Calculated properties

At the r2SCAN level, the (131) surface of Na6LiAl3Ge2O12 [P2/m] shows a surface energy of 0.7 J/m².
According to r2SCAN+rVV10, the (110) face of AgCuAl₂Te₄ [#82] has a surface energy of 0.5 J/m².
According to r2SCAN+rVV10, the (10-11) surface of AcAu2 [P6/mmm] has a surface energy of 1.0 J/m².
According to r2SCAN+rVV10, the (001) face of tin(IV) selenide [#2] has a surface energy of 0.3 J/m².
At the r2SCAN+rVV10 level, the (103) face of stannite-type Cu₂HgSiTe₄ shows a surface energy of 0.5 J/m².
According to r2SCAN+rVV10, the (10-10) surface of TlBi2 [P6/mmm] has a surface energy of 0.5 J/m².
At the r2SCAN level, the (100) face of K₂(NO₂)(NO₃) [#11] shows a surface energy of 0.2 J/m².
According to r2SCAN, the (001) surface of Pd21PtGe8Te6 [Cm] has a surface energy of 0.4 J/m².
At the r2SCAN level, the (012) face of TlGa₅(OH)₆F₁₂ [#2] shows a surface energy of 0.7 J/m².
According to r2SCAN, the (0001) face of Ta₂Fe₃AlSb [#160] (NM calculation) (remark: may be polar) has a surface energy of 1.7 J/m².
At the r2SCAN level, the (001) face of Ba₂PdSi [#11] shows a surface energy of 0.4 J/m².
At the r2SCAN level, the (010) face of LaBiAl₂O₆ [#36] shows a surface energy of 1.3 J/m².